DFT results

Crystal & System & Method & Remark & Isotropic component of the ¹⁷O hyperfine tensor [MHz] & Principal ¹⁷O HFCC (smallest in magnitude) [MHz] & ¹⁷O hyperfine principal value (intermediate in magnitude) [MHz] & ¹⁷O hyperfine tensor eigenvalue of greatest magnitude [MHz] \\
\hline
InGaZnO4 with an amorphous structure & O atom (neighbours Ga at 1.87 Å (which has 3 O), In at 2.04 Å (5 O), In at 2.27 Å (5 O), Zn at 2.31 Å (4 O); 2.82 Å from the defect) at an O vacancy holding one H (charge 0; as H on metal; the missing O was bonded to 3 In and 1 Zn; nearest metals Zn at 1.8 Å, In at 2.2 Å, In at 2.4 Å, In at 2.6 Å and Zn at 3.0 Å) & r2SCAN & not checked against measurements; a learned potential made the glass; it may ionize in a larger cell; this form is never the stable one in HSE06 & -80.0 & -66.0 & -66.0 & -107 \\